## FeHfRuSn [F-43m, No. 216]
r2SCAN results
calculated minimum direct band gap: 0.15 eV
calculated band gap with SOC: 0.00 eV

## BaPSe4Tl [P2_1/m, No. 11]
r2SCAN + spin-orbit coupling results
SOC-induced valence-band spin splitting: 0.00 meV
valence-band linear Rashba/Dresselhaus spin-splitting coefficient: 0.00 eV Å
conduction-band spin splitting Δ_c: 0.00 meV
SOC-induced spin-splitting parameter α (conduction band): 0.00 eV Å

## K3LiPa2Se6 [C2/m, No. 12]
r2SCAN+rVV10 results
Pa-projected spin moment magnitude from a calculation with spin-orbit coupling: 0.89 μB

## YAu2ZnAl [I-4m2]
r2SCAN results
density of electronic states at ε_F: 0.47 per eV per atom

## Ag2SnY [Pmmn, No. 59]
r2SCAN results
imaginary dielectric function ε_2 (interband only) at 3 eV: 11
imaginary dielectric function ε_2 (interband only) at 5 eV: 8.7

## Heusler Cu2InTi [Fm-3m, No. 225]
r2SCAN results
Cu 3d PDOS at E_F (states/eV/Cu atom): 0.090
Ti 3d PDOS at E_F (states/eV/Ti atom): 1.25
In 5s PDOS at E_F (states/eV/In atom): 0.008
In 5p PDOS at E_F (states/eV/In atom): 0.17

## Ba6Ca5 [Immm, No. 71]
r2SCAN results
saturation magnetic polarisation J_s: 0.00 T
spin polarization at E_F: 4 %

## C17H13N3O [P-1, No. 2]
r2SCAN+rVV10 results
calculated band gap: 2.3 eV

## iron metagermanate clinopyroxene [C2/c, No. 15]
HSE06 results
calculated band gap: 1.7 eV

## Ag2SbAsSe4 [Imma]
r2SCAN results
opaque-surface solar absorptance α_sol: 41 %
VLT (10 nm film): 8 %
energy width ΔE of the hyperbolic window: 0.00 eV
average interband ε₂ between 800 and 2500 nm: 10

## GeKO5W [C2/c, No. 15]
r2SCAN+U results
mean Bader atomic volume of potassium: 17.2 Å³
mean Bader atomic volume of germanium: 8.0 Å³
mean Bader atomic volume of tungsten: 9.8 Å³
mean Bader atomic volume of oxygen: 14.8 Å³

## Ca3Pd5Ga2 [P4/mbm]
r2SCAN results
density of electronic states at ε_F: 0.31 per eV per atom

## ordered Ba0.25Ca0.75S [P6_3/mmc, No. 194]
r2SCAN+rVV10 results
bulk elastic modulus: 58 GPa

## Ag2BiGaS4 [Pmn2_1, No. 31]
r2SCAN results
electron DOS mass m_de: 0.89 m_0
conduction-band effective DOS at 300 K: 2.1e+19 cm⁻³
energy offset of the second conduction band from the first: 0.04 eV
hole effective mass m_h*: 1.0 m_0
hole DOS effective mass: 1.6 m_0
effective valence band density of states (300 K): 5e+19 cm⁻³

## GePd2Sc2 [C2/c, No. 15]
r2SCAN results
density of electronic states at ε_F: 0.42 per eV per atom

## NaNpO6Ta [P-31c, No. 163]
r2SCAN results
Np atomic magnetic moment μ(Np): 1.02 μB
O atomic magnetic moment μ(O): -0.04 μB

## Bi4MgTe7 [P-3m1, No. 164]
r2SCAN+rVV10 results
11 component of the elastic stiffness tensor in Voigt notation: 70.7 GPa
12 component of the elastic stiffness tensor in Voigt notation: 21.6 GPa
13 component of the elastic stiffness tensor in Voigt notation: 19.1 GPa
33 component of the elastic stiffness tensor in Voigt notation: 35.1 GPa
44 component of the elastic stiffness tensor in Voigt notation: 19.1 GPa
14 component of the elastic stiffness tensor in Voigt notation: 8.0 GPa

## LaMgPd [Pnma, No. 62]
r2SCAN results
La 5d PDOS at E_F (states/eV/La atom): 1.18
La 4f PDOS at E_F (states/eV/La atom): 0.12
Pd 4d PDOS at E_F (states/eV/Pd atom): 0.12

## AgHf [P4/nmm, No. 129]
r2SCAN results
average Bader charge of Hf: 0.85 e
average Bader charge of Ag: -0.76 e

## AgCaF6Ir [P-31c, No. 163]
r2SCAN results
r2SCAN gap without SOC: 2.41 eV

## CuHf6Zn5 [Immm, No. 71]
r2SCAN results
atomic volume: 18 Å³/atom

## Ac2CrO6Sc [P2_1/c, No. 14]
HSE06 results
magnitude of the largest Cr magnetic moment within atomic spheres: 2.43 μB

## Ba3EuO9Ta2 [P-3m1, No. 164]
r2SCAN results
Eu atomic magnetic moment μ(Eu): 6.46 μB
Ta atomic magnetic moment μ(Ta): 0.05 μB

## O2Te4V3 [C2/m, No. 12]
r2SCAN+rVV10 results
46 component of the elastic stiffness tensor in Voigt notation: 4.5 GPa

## La4MgPt [F-43m, No. 216]
r2SCAN results
number of interstitial electrons per formula unit: 0.06

## Ca2CuPt3Si4 [P-4m2, No. 115]
r2SCAN results
imaginary dielectric function ε_2 (interband only) at 3 eV: 6.5
imaginary dielectric function ε_2 (interband only) at 5 eV: 6.7

## Al2Au2Ce [P4/nmm, No. 129]
r2SCAN results
Ce-projected spin moment magnitude from a calculation with spin-orbit coupling: 0.98 μB

## Y3Au3Sb4 [I-43d]
r2SCAN results
bulk elastic modulus: 86 GPa

## BaLaSi4N7 [P63mc]
r2SCAN results
atomic volume: 13 Å³/atom

## AsB2LiO6 [R-3, No. 148]
r2SCAN shifted to the HSE06 gap results
real part of the refractive index at 589 nm with the electric field perpendicular to c: 1.82
RI at 589 nm (along c): 1.70

## ZrCo2Ga3 [P6/mmm]
r2SCAN results
mean Bader atomic volume of zirconium: 15.5 Å³
mean Bader atomic volume of cobalt: 13.6 Å³
mean Bader atomic volume of gallium: 14.4 Å³

## Sr3Cr2MoO9 [P-3m1]
r2SCAN+U results
size of the Mo NMR quadrupolar coupling C_Q: 0.0075 MHz
position of the highest-frequency peak in the molybdenum NQR spectrum: 0.0023 MHz